First-principles data

We ran GAM on an Y substitutional on Ca in orthorhombic CaZr₂TeO₈ (Cmmm) (on 1 of 4 sublattice sites) (remark: doubtful: it includes the strain energy of another functional's geometry) and found that its substitutional energy is -0.78 eV.
We ran HSE06 on Y substituting for Ag in α′-Ag3In (Pm-3m) (1 in 24) (remark: doubtful) and found that its substitutional energy is -0.73 eV.
When a neutral H interstitial in BaPbF6 (R-3m) (24-atom cell) is calculated with HISS, the calculated E_gap (HOMO-LUMO) is 1.951 eV, the total spin moment per cell is 1 Bohr magnetons and the highest spin moment of any atom is 0.240 Bohr magnetons.
We ran HSE12 on a neutral Se vacancy (site 5 of 7) in trigonal Cd₇HgSe₇Te (P3m1) (48-atom simulation cell) and found that its calculated largest energy gap near the Fermi level is 1.014 eV and its calculated E_gap (HOMO-LUMO) is 1.014 eV.
When the (010) surface of orthorhombic Ca₂PdCuAl₄ (Amm2) (film 4.2 angstroms in thickness) is calculated with HSE06 (remark: doubtful: it includes the strain energy of another functional's geometry), the surface energy is 1.14 J m⁻².
We ran PBEsol on the (001) surface of orthorhombic Ti₆MoCo₅ (Immm) (film 12.6 angstroms in thickness) and found that its density of electronic states g(E) within roughly 0.2 eV on either side of the Fermi level is 0.765 states/eV per atom and its highest spin moment of any atom is 0.000 Bohr magnetons.
We ran BEEF-vdW on the (110) surface of tetragonal Ni₈In (I4/mmm) (film 10.7 angstroms in thickness) and found that its density of electronic states g(E) within roughly 0.2 eV on either side of the Fermi level is 1.596 states/eV per atom, its DOS spin polarization near E_F is -71.86 % and its highest spin moment of any atom is 0.562 Bohr magnetons.
When tetragonal ScAuIn₅ (P4/mmm) is calculated with r²SCAN, the lattice parameter a is 4.726 Å and the unit-cell edge length c is 7.335 Å.
When a Hg substitutional on Ga in tetragonal V₂Ni₉Ga (P4/mmm) (on 1 of 4 sublattice sites) is calculated with PBEsol, the density of electronic states g(E) within roughly 0.4 eV on either side of the Fermi level is 1.027 states/eV per atom and the highest spin moment of any atom is 0.000 Bohr magnetons.
We ran r²SCAN on the (101) surface of Ti5AlSn2 (I4/mcm) (11.5 Å film) and found that its E_vac − E_F is 3.86 eV.
We ran rev-vdW-DF2 on a neutral Sb vacancy (site 5 of 5) in trigonal In₂Ga₄PSb₅ (P3m1) (48-atom simulation cell) (remark: doubtful: the moment doesn't fit the electron count, so bands are partly filled on this k-mesh) and found that its total spin moment per cell is 0.555 Bohr magnetons and its highest spin moment of any atom is 0.028 Bohr magnetons.
When Sb substituting for Zr in Tl2ZrS3 (P21/m) (1 in 4) is calculated with LDA, the calculated largest energy gap near the Fermi level is 0.632 eV and the calculated E_gap (HOMO-LUMO) is 0.000 eV.
When a Sc substitutional on Y (15-fold site) in hexagonal Y₂Co₁₂P₇ (P6̄) (on 1 of 4 sublattice sites) is calculated with r²SCAN (remark: doubtful: the cells may differ in a second way, such as a distortion that only some of them made, so their differences needn't come from the stated change), the total spin moment per cell is 14.26 Bohr magnetons.
When the (100) surface of tetragonal HfZrNb₂Sn₂ (I4mm) (film 6.0 angstroms in thickness) is calculated with r²SCAN, the E_vac − E_F is 4.22 eV.
We ran HSE06 on a neutral Ti-on-Co antisite (next to 6 Co, 2 Ru, 2 Ti and 2 W) in TiWRu3Co3 (P4mm) (32-atom cell) and found that its density of electronic states g(E) within roughly 0.4 eV on either side of the Fermi level is 0.607 states/eV per atom.
We ran BLYP on a neutral Ba interstitial in BaRuSbO6 (P312) (27-atom cell, from the pure elements) (remark: doubtful: it includes the strain energy of another functional's geometry) and found that its ΔE_f is -2.82 eV.
When orthorhombic WRu₂Pt (Cmcm) is calculated with HSE06, the calculated VBM–CBM gap is 0.00 eV.
When triclinic Sc₅TeSe₅ (P1̄) is calculated with HSE12s, the density of electronic states g(E) within roughly 0.4 eV on either side of the Fermi level is 0.369 states/eV per atom.
When the (100) surface of RbCuF3 (I4/mcm) (5.9 Å film) is calculated with PBEsol, the density of electronic states g(E) within roughly 0.2 eV on either side of the Fermi level is 0.216 states/eV per atom.
We ran r2SCAN+rVV10 on the (112̄0) surface of rhombohedral Pb₂TaRuO₆ (R3̄) (film 8.5 angstroms in thickness) (remark: doubtful: it includes the strain energy of another functional's geometry) and found that its surface energy is 1.46 J m⁻².
When a (001) film of Au2Cu (about 11 Å thick, with Zn for the outermost Au) is calculated with r²SCAN, the E_vac − E_F is 3.71 eV.
We ran r²SCAN on the (100) surface of tetragonal BaAgCuSb₂ (P4/nmm) (film 4.7 angstroms in thickness) and found that its E_vac − E_F is 3.66 eV.
When monoclinic Cd₃Zn₂TeSe₄ (Cm) is calculated with r²SCAN, the Debye temperature from elastic constants is 206.1 K.
We ran PBEsol on a Cl substitutional on Se in tetragonal Sc₅Se₄S (I4/m) (on 1 of 12 sublattice sites) and found that its substitutional energy is 0.84 eV.
We ran r²SCAN on a 2D sheet of monoclinic MgSn₃O₄ (C2/m) (1 monolayer) and found that its EA is 2.66 eV.
We ran HSE06 on a Si substitutional on Ge in L12 Ni₃Ge (on 1 of 8 sublattice sites) and found that its density of electronic states g(E) within roughly 0.4 eV on either side of the Fermi level is 0.439 states/eV per atom.
When a Bi substitutional on Ni in spinel nickel germanate (on 1 of 8 sublattice sites) is calculated with r²SCAN, the total spin moment per cell is 13 Bohr magnetons and the highest spin moment of any atom is 1.656 Bohr magnetons.
When BaSrCaPbSe4 (P2/m) is calculated with MACE-MPA-0 (machine-learned potential), the ΔE_f is -1.65 eV/atom.
We ran LDA on a Ca substitutional on Mo in monoclinic MoAs₂ (molybdenum diarsenide) (C2/m) (on 1 of 12 sublattice sites) (remark: doubtful: it includes the strain energy of another functional's geometry) and found that its substitutional energy is 0.50 eV.
When a Cd substitutional on In in rhombohedral SrAu₂In (R3̄m) (on 1 of 8 sublattice sites) is calculated with r²SCAN, the density of electronic states g(E) within roughly 0.4 eV on either side of the Fermi level is 0.439 states/eV per atom.
We ran r²SCAN on the (112̄0) surface of rhombohedral Zr₂Nb₂C₃ (R3̄m) (film 4.8 angstroms in thickness) and found that its E_vac − E_F is 3.41 eV.
When rhombohedral NaTiAlTaO₆ (R3) is calculated with PBEsol, the ΔE_f is -2.74 eV/atom.